{"compound": "tetragonal ErTiSi", "space_group": "P4/nmm, tetragonal", "method": "v2-sregTM", "calculated VBM–CBM gap [eV]": 0.0}
{"compound": "hexagonal tin(IV) oxide", "space_group": "P6_322, hexagonal", "measured": "SnO2 (tetragonal, P42/mnm): formation enthalpy -580.7 kJ/mol (298 K)", "method": "SevenNet-0 (machine-learned potential)", "E_form [eV per atom]": -1.3}
{"compound": "triclinic Y3PtGa3", "space_group": "P-1, triclinic", "system": "neutral antisite Pt on the Ga sublattice (PtGa) (next to 1 Ga and 3 Pt), 28-atom supercell", "method": "DFT-r2SCAN", "average outward breathing displacement of the defect's nearest neighbours [Å]": 0.080, "largest host-atom relaxation distance [Å]": 0.126}
{"compound": "LaPbO", "space_group": "P4/nmm", "method": "DFT-HSE06", "bulk modulus K [GPa]": 61}
{"compound": "Cu2TiTe3", "system": "substitutional I on the Te site (ITe) (next to 3 Cu and 2 Ti) in a sheet, 8.33% I doping", "method": "DFT-PBEsol", "remark": "doubtful", "E_vac − E_F [eV]": 4.1}
{"compound": "Fe5Si3", "space_group": "P63/mcm", "system": "Al substituting for Fe (15-fold site), 1 in 20", "method": "DFT-r2SCAN", "lattice parameter a [Å]": 6.712, "length of lattice vector c [Å]": 4.650, "avg. dopant–NN distance (15 neighbors) [Å]": 2.734, "volumetric strain based on volume per atom [%]": 0.151}
{"compound": "orthorhombic ordered CsCl0.75Br0.25", "space_group": "Cmmm, orthorhombic", "system": "substitutional S on the Cl site (SCl) (site 2 of 2), 1 of 12 replaced", "method": "DD-r2SCANH", "remark": "doubtful", "calculated largest eigenvalue gap in the neighborhood of the Fermi level [eV]": 4.669}
{"compound": "YScAu2Ga2", "space_group": "P-3m1", "system": "(11-20) surface, 6.6 Å film", "method": "HISS", "E_vac − E_F [eV]": 4.4}
{"compound": "cubic ZrRuIrAl", "space_group": "F-43m, cubic", "system": "(110) facet, 6.6-Å-thick slab", "method": "DFT-r2SCAN", "mean nearest-neighbour distance [Å]": 2.646, "extent of the slab's atomic coordinates along the surface normal [Å]": 4.588, "minimum distance between any two atoms [Å]": 2.579}
{"compound": "orthorhombic MnFeCo4Pd2Ni8", "space_group": "Fmmm, orthorhombic", "method": "MACE-MPA-0 (machine-learned potential)", "bulk modulus K [GPa]": 187}
{"compound": "monoclinic ordered Mg0.4Cd0.4Zn0.2S", "space_group": "Cm, monoclinic", "system": "substitutional Ag on the Zn site (AgZn), 1 of 5 replaced", "method": "MACE-MPA-0+D3(BJ) (machine-learned potential)", "ΔE_sub [eV]": 1.8}
{"compound": "orthorhombic ordered HgSe0.5Te0.5", "space_group": "Pmn2_1, orthorhombic", "system": "(110) facet, 8.0-Å-thick slab", "method": "DFT-HSE06", "ionization energy [eV]": 5.9}
{"compound": "rhombohedral ordered Cs1.5Li1.5As", "space_group": "R-3m, rhombohedral", "method": "r2SCAN+rVV10", "calculated largest eigenvalue gap in the neighborhood of the Fermi level [eV]": 1.454, "calculated E_gap (HOMO-LUMO) [eV]": 1.454}
{"compound": "TaMn2Ge", "space_group": "Fm-3m", "method": "DFT-r2SCAN", "magnetization M [Bohr magnetons per atom]": 1.3}
{"compound": "tetragonal TiMoN", "space_group": "I4_1md, tetragonal", "method": "SevenNet-0 (machine-learned potential)", "volume [Å³/atom]": 12}
{"compound": "cubic CoNiCuAl", "space_group": "F-43m, cubic", "system": "(110) facet, 7.9-Å-thick slab", "method": "DFT (LDA)", "magnetization M [Bohr magnetons per atom]": 0.1}
{"compound": "monoclinic Sb3Te2Se2", "space_group": "C2/m, monoclinic", "system": "substitutional S on the Te site (STe), 25% S doping", "method": "DFT-r2SCAN", "lattice parameter a [Å]": 14.32, "lattice parameter b [Å]": 4.112, "length of lattice vector c [Å]": 7.434, "avg. dopant–NN distance (4 neighbors) [Å]": 2.872, "volumetric strain based on volume per atom [%]": -1.472}
{"compound": "spinel nickel orthogermanate", "system": "substitutional Mn on the Ge site (MnGe), 1 of 8 replaced", "method": "DFT-r2SCAN", "total spin moment per cell [Bohr magnetons]": 35}
{"compound": "tetragonal BaSr2Fe2O6", "space_group": "I4/mmm, tetragonal", "method": "DFT (LDA)", "remark": "not the ground state", "DOS near E_F (about ±0.4 eV) [states/eV per atom]": 0.432, "spin polarization ratio near the Fermi energy [%]": -65.95, "maximum local spin moment [Bohr magnetons]": 3.353}
{"compound": "cubic magnesium orthogermanate", "space_group": "Fd-3m, cubic", "system": "substitutional Pb on the Ge site (PbGe), 1 of 8 replaced", "method": "r2SCAN+rVV10", "ΔE_sub [eV]": 3.3}
{"compound": "monoclinic TiVSi4", "space_group": "C2/m, monoclinic", "system": "neutral vanadium-site vacancy (v_{V}), 36-atom supercell", "method": "DFT-PBEsol", "remark": "doubtful: it relaxed to a cell whose proportions differ from the given one's by over 8%", "DOS near E_F (about ±0.4 eV) [states/eV per atom]": 0.397}
{"compound": "orthorhombic WAlO4", "space_group": "Cmmm, orthorhombic", "system": "substitutional La on the W site (LaW), 1 of 4 replaced", "method": "rMS-RPBEl", "remark": "doubtful: the average over energy may be far from the value at the Fermi level itself, and can even change the other way", "DOS near E_F (about ±0.4 eV) [states/eV per atom]": 0.120}
{"compound": "monoclinic Sn4AsSeS2", "space_group": "P2/m, monoclinic", "system": "neutral S-site vacancy (VS) (site 1 of 2), 32-atom cell, μ_i = μ_i(pure element)", "method": "PET-OMat-S (machine-learned potential)", "formation energy E_f [eV]": 1.3}
{"compound": "tausonite (strontium titanium trioxide)", "system": "substitutional Si on the O site (SiO), 1 of 24 replaced", "method": "BEEF-vdW", "remark": "doubtful: it includes the strain energy of another functional's geometry", "ΔE_sub [eV]": 10.8}
{"compound": "metallic silver", "system": "Pb at a substitutional site (PbAg), 1 of 27 replaced", "method": "r2SCAN-L", "remark": "doubtful", "DOS near E_F (about ±0.4 eV) [states/eV per atom]": 0.277}
{"compound": "orthorhombic HfNb2Zr3GeSi2", "space_group": "Amm2, orthorhombic", "method": "r2SCAN+rVV10", "DOS near E_F (about ±0.4 eV) [states/eV per atom]": 0.451}
{"compound": "tetragonal Li5PS", "space_group": "P4/mmm, tetragonal", "method": "RS-DDH", "calculated largest eigenvalue gap in the neighborhood of the Fermi level [eV]": 2.471, "calculated E_gap (HOMO-LUMO) [eV]": 2.471}
{"compound": "HfMnIr2", "space_group": "Fm-3m", "system": "(110) surface, 4.4 Å film", "method": "r2SCAN+rVV10", "specific surface energy [J/m²]": 2.4}
{"compound": "hexagonal ordered Zr0.5Ti0.5B2", "space_group": "P6/mmm, hexagonal", "system": "(11-20) facet, 7.7-Å-thick slab", "method": "DFT-HSE06", "remark": "doubtful: it includes the strain energy of another functional's geometry", "specific surface energy [J/m²]": 4.0}
{"compound": "tetragonal Pd5SnSi", "space_group": "P4/mmm, tetragonal", "system": "substitutional Ge on the Si site (GeSi), 1 of 4 replaced", "method": "DFT-HSE06", "ΔE_sub [eV]": 0.6}
{"compound": "AgTl2CrCl6", "space_group": "C2/m", "system": "In substituting for Tl, 1 in 8", "method": "GAM", "total spin moment per cell [Bohr magnetons]": 12, "maximum local spin moment [Bohr magnetons]": 3.135}
{"compound": "V3Cr2Ru", "space_group": "P4/mmm", "method": "PET-OMat-S (machine-learned potential)", "remark": "without LO-TO splitting", "maximum zone-center phonon frequency (no LO-TO splitting) [cm-1]": 343}